At the DFT (LDA) level, Al6 N5 P1 (space group P31m, trigonal) (+1.2% biaxial strain parallel to (0001)) shows a computed smallest direct gap of 3.175 eV.
According to PBEsol+D3(BJ), 1T-SnSSe (+3% strain along [11-20], no Poisson relaxation) has a computed smallest direct gap of 0.995 eV.
According to evGW0@r²SCAN, Zr2SnS2Se4 (space group P3m1) (on the lattice of Zr2TiS2Se4) has a computed smallest direct gap of 1.799 eV.
According to DFT-PBEsol, Na1 P2 Rb1 Zn2 (space group P-3m1, trigonal) has a computed smallest direct gap of 0.900 eV.
At the B3LYP level, Li2SnSe3 (space group Imm2) shows a computed smallest direct gap of 2.172 eV, a shear modulus (Hill average) of 13.29 GPa, a Young's modulus (Hill average) of 34.05 GPa, a Poisson's ratio (Hill average) of 0.282, a longitudinal speed of sound in a polycrystal of 3.381 km/s and a transverse speed of sound in a polycrystal of 1.864 km/s.
According to HSE06+D3, N1 O2 (space group P-1, triclinic) (at a pressure of 2 GPa) has a computed smallest direct gap of 4.099 eV.
According to DFT-HSE06, Co1 I3 (space group R-3, rhombohedral) has a computed smallest direct gap of 1.756 eV.
According to DSH, CdAu2F8 (space group C2/m) (on the lattice of MgAu2F8) has a computed smallest direct gap of 6.147 eV.
At the DFT (LDA) level, Cs1 K1 Se1 (space group F-43m, cubic) shows a computed smallest direct gap of 2.318 eV.
According to HSE12s, As2 Ba1 Ge1 O8 (space group C2/m, monoclinic) (-1% biaxial strain parallel to (001)) has a computed smallest direct gap of 5.674 eV.
At the DFT-PBEsol level, B1 Ga1 P2 (space group P-4m2, tetragonal) (uniaxially strained by +0.8% along [100]) shows a computed smallest direct gap of 0.566 eV.
At the MS-PBEl level, Cs2 Ga1 H6 Na1 (space group Fm-3m, cubic) shows a computed smallest direct gap of 1.964 eV.